LMBJ gives SrPdO3 (C2/m) a directionally averaged hole effective mass (harmonic mean) of 2.951 m0.

r2SCAN predicts that RbSrH2F (P4/mmm) has a directionally averaged hole effective mass (harmonic mean) of 0.877 m0.

r2SCAN predicts that AgIn$_{2}$BiI$_{6}$ (R3, rhombohedral) has a directionally averaged hole effective mass (harmonic mean) of 1.099 m0.

PBEsol predicts that Li3WO3F3 (R3) has a directionally averaged hole effective mass (harmonic mean) of 3.494 m0, a polycrystalline shear modulus in the Voigt-Reuss-Hill approximation of 34.70 GPa, a Hill Young's modulus E$_{H}$ of 88.11 GPa, a single-crystal elastic constant C11 of 118.9 GPa and a single-crystal elastic constant C12 of 40.92 GPa.

PBEsol predicts that Cu4Si2S4TeSe (Cm) has a directionally averaged hole effective mass (harmonic mean) of 0.300 m0, a polycrystalline shear modulus in the Voigt-Reuss-Hill approximation of 34.92 GPa, a Hill Young's modulus E$_{H}$ of 91.77 GPa, a highest zone-center phonon frequency of the computed cell of 530.4 cm-1, a Cu$_{2}$SiS$_{2}$Se–Cu$_{2}$SiS$_{2}$Te mixing energy (Imm2 endmembers as reference) of 3.117 meV/atom and a polycrystalline Poisson's ratio ν (Hill average) of 0.314.

PBEsol gives K$_{2}$PdSe$_{2}$ (Cmc2$_{1}$, orthorhombic) (remark: doubtful) a directionally averaged hole effective mass (harmonic mean) of 1.503 m0.

rVV10 gives AlClIBr (P1, triclinic) (remark: doubtful) a directionally averaged hole effective mass (harmonic mean) of 1.911 m0.

r2SCAN gives LaAlOTe$_{2}$ (Pca2$_{1}$, orthorhombic) a directionally averaged hole effective mass (harmonic mean) of 0.508 m0, a polycrystalline shear modulus in the Voigt-Reuss-Hill approximation of 28.21 GPa, a Hill Young's modulus E$_{H}$ of 71.25 GPa, a highest zone-center phonon frequency of the computed cell of 458.6 cm-1, a polycrystalline Poisson's ratio ν (Hill average) of 0.263 and a longitudinal sound velocity v$_{l}$ (polycrystalline) of 3.936 km s⁻¹.

r²SCAN+D3(BJ)-ATM predicts that ordered Zn$_{0.25}$Cd$_{0.75}$Te$_{0.75}$S$_{0.25}$ (Cm, monoclinic) has a directionally averaged hole effective mass (harmonic mean) of 0.247 m0.

TASK gives CsInS$_{2}$ (R$\bar{3}$m, rhombohedral) (remark: doubtful) a directionally averaged hole effective mass (harmonic mean) of 0.818 m0.

PBEsol predicts that BiAsTe$_{3}$ (P2$_{1}$/m, monoclinic) has a directionally averaged hole effective mass (harmonic mean) of 0.468 m0, a polycrystalline shear modulus in the Voigt-Reuss-Hill approximation of 13.35 GPa, a Hill Young's modulus E$_{H}$ of 34.60 GPa, a polycrystalline Poisson's ratio ν (Hill average) of 0.296 and a longitudinal sound velocity v$_{l}$ (polycrystalline) of 2.578 km s⁻¹.

LDA gives Cs$_{2}$LiInF$_{6}$ (P$\bar{3}$m1, trigonal) (remark: doubtful) a directionally averaged hole effective mass (harmonic mean) of 3.246 m0.

PBEsol gives Zn3SiGe2P6 (C2) a directionally averaged hole effective mass (harmonic mean) of 0.193 m0, a polycrystalline shear modulus in the Voigt-Reuss-Hill approximation of 51.62 GPa, a Hill Young's modulus E$_{H}$ of 129.2 GPa, a highest zone-center phonon frequency of the computed cell of 467.7 cm-1, a ZnGeP$_{2}$–ZnSiP$_{2}$ mixing energy (P$\bar{4}$m2 endmembers as reference) of -0.470 meV/atom and a polycrystalline Poisson's ratio ν (Hill average) of 0.252.

mBEEF gives K$_{2}$YBiSe$_{4}$ (P2/m, monoclinic) (remark: doubtful) a directionally averaged hole effective mass (harmonic mean) of 0.966 m0.

SOGGA predicts that RbVOBr$_{4}$ (C2, monoclinic) (remark: doubtful) has a directionally averaged hole effective mass (harmonic mean) of 3.990 m0.

LDA predicts that SrAl$_{2}$O$_{4}$ (strontium aluminate) (Fd$\bar{3}$m, cubic) has a directionally averaged hole effective mass (harmonic mean) of 2.018 m0.

TASK predicts that AgHg$_{2}$BTe$_{4}$ (I$\bar{4}$, tetragonal) (remark: doubtful: the gap is so narrow that the bands may be inverted) has a directionally averaged hole effective mass (harmonic mean) of 0.074 m0.

PBEsol predicts that CaLa$_{2}$ZrO$_{6}$ (R3, rhombohedral) (remark: doubtful) has a directionally averaged hole effective mass (harmonic mean) of 2.245 m0.

r2SCAN gives In$_{3}$P$_{2}$Sb (I$\bar{4}$m2, tetragonal) (remark: doubtful: the gap is so narrow that the bands may be inverted) a directionally averaged hole effective mass (harmonic mean) of 0.076 m0.

r2SCAN predicts that In$_{4}$Al$_{3}$P$_{6}$Sb (Cm, monoclinic) has a directionally averaged hole effective mass (harmonic mean) of 0.262 m0.

mBJ gives GaBP$_{2}$ (R3m, rhombohedral) a directionally averaged hole effective mass (harmonic mean) of 0.313 m0.

r2SCAN predicts that CsRbAu2H6 (I-4m2) has a directionally averaged hole effective mass (harmonic mean) of 0.529 m0, a highest zone-center phonon frequency of the computed cell of 2022 cm-1 and a CsAuH$_{3}$–RbAuH$_{3}$ mixing energy (I4/mmm endmembers as reference) of 4.792 meV/atom.

PBEsol predicts that ordered Rb$_{0.5}$K$_{0.5}$ZnAs (P$\bar{3}$m1, trigonal) has a directionally averaged hole effective mass (harmonic mean) of 0.073 m0, a polycrystalline shear modulus in the Voigt-Reuss-Hill approximation of 24.15 GPa, a Hill Young's modulus E$_{H}$ of 58.84 GPa, a single-crystal elastic constant C11 of 101.9 GPa and a single-crystal elastic constant C12 of 30.15 GPa.

TASK gives Tl$_{2}$ZrBr$_{5}$I (I4mm, tetragonal) a directionally averaged hole effective mass (harmonic mean) of 1.453 m0.